Crystal  Symmetry  System  Method  Remark  Result  measured
Al2AsN  P-4m2  -  r2SCAN  -  density 3.803 g/cm³; mean distance to the nearest neighbour 2.088 Å; lattice constant a 3.533 Å; lattice constant c 4.999 Å; mean distance from the N site to its 4 nearest neighbours 1.996 Å  -
Pb2ScSbO6  P4/mmm  under biaxial strain of +1.2% in the (100) plane  r2SCAN  -  hole mass (harmonic mean over directions) 0.647 m_e; energy relative to the unstrained cell 3.528 meV/atom; mean in-plane stress, positive in tension 3.455 GPa  -
AlGa4InN6  P3m1  -  GFN1-xTB (tight binding)  -  volume 13.5 Å³/atom  -
In2Ga2P3As  R3m  +3% biaxial strain in the (0001) plane, other dimensions held  PBEsol  -  mean distance to the nearest neighbour 2.475 Å; shortest distance from As to its first shell of neighbours 2.466 Å; longest distance from As to its first shell of neighbours 2.598 Å  -
MoWTe4  P-6m2  -  LDA  doubtful  hole mass (harmonic mean over directions) 0.543 m_e  -
GaCuSiO4  Cc  under biaxial strain of -1% in the (001) plane  PBE  -  mean electron effective mass 1.41 m_e  -
Cr3Hf2CN4  R-3m  -  SevenNet-l3i5 (machine-learned potential)  -  elastic constant C44 109.8 GPa; Poisson's ratio (Hill average) 0.345; longitudinal speed of sound in a polycrystal 6.630 km/s; transverse speed of sound in a polycrystal 3.227 km/s; elastic Debye temperature 498.1 K  -
silver antimony sulfide (AgSbS2)  R3m  -  PBEsol  -  formation energy -0.15 eV/atom  AgSbS2 (phase not stated): formation enthalpy = -103 kJ/mol (298 K, EMF)
cubic barium titanate  -  Pm-3m starting model  PBE  -  Poisson's ratio (Hill average) 0.231; longitudinal speed of sound in a polycrystal 7.187 km/s; transverse speed of sound in a polycrystal 4.250 km/s; elastic Debye temperature 594.8 K  BaTiO3 (P4mm): Poisson's ratio = 0.34 (ceramic, 298 K, about 99% dense, ultrasonic), longitudinal speed of sound = 5.47 km/s (ceramic, poled, along poling axis), transverse speed of sound = 3.03 km/s (293 K, sample density 5.5 g/cm3)
SnGeSi4N8  Pm  ε_[100] = -2.4%, uniaxial  PBE+D3  -  mean electron effective mass 0.47 m_e  -
Al8Ni4Co3Rh  P4/mmm  -  r2SCAN  -  volume 11.8 Å³/atom  -
Mg2GeSiO6  Cc  -  PBE+D3  -  theoretical band gap 3.75 eV  -
FeCo2Ni  P4/mmm  -0.5% biaxial strain in the (100) plane  PBEsol  -  density of states within about 0.2 eV of the Fermi level 0.918 states/eV per atom; mean Fermi velocity 2.998 10⁵ m/s; spin polarisation near the Fermi level -57.09 %; largest spin moment on one atom 2.574 μB; energy relative to the unstrained cell 0.461 meV/atom; mean in-plane stress, positive in tension -1.193 GPa  -
AlB3N3P  Pmm2  -  vdW-DF-cx  -  mean electron effective mass 0.47 m_e  -
TiTaRu2  P4/mmm  -  PBE  -  resistivity times mean free path, ρλ (mean over directions) 9.888 10⁻¹⁶ Ω m²; resistivity times mean free path, ρλ (in the basal plane) 10.90 10⁻¹⁶ Ω m²; resistivity times mean free path, ρλ (along c) 8.344 10⁻¹⁶ Ω m²; Poisson's ratio (Hill average) 0.354; longitudinal speed of sound in a polycrystal 5.311 km/s; transverse speed of sound in a polycrystal 2.526 km/s  -
beta-cristobalite SiO2  I-42d  -  GW (G0W0 from PBE)  -  theoretical band gap 8.85 eV  SiO2 (α-quartz, P3121): band gap = 8.9 eV